Calculated properties

compound & space group & theory & average volume per atom [Å³/atom] \\
\hline
rhombohedral Ra2SbCl & R-3m & r2SCAN+rVV10 & 42 \\
tetragonal Ba2Bi & I4/mmm & r2SCAN+rVV10 & 44 \\